{"compound": "alpha-gallium(III) nitride", "system": "substitutional Be impurity at the Ga site, charge 0, spin 1/2, about C3v symmetry, nucleus: Ga with 4 N at 1.93 to 1.95 Å, 1.94 Å from the atom with the most spin, mean of 3 alike", "method": "r²SCAN on HSE06 geometries", "remark": "the isotropic part lacks core polarization; in a test radical the isotropic part was over 25% off the all-electron value", "⁶⁹Ga isotropic hyperfine coupling [MHz]": -96.3, "⁶⁹Ga anisotropic hyperfine parameter b (A∥ = a + 2b) [MHz]": -0.46}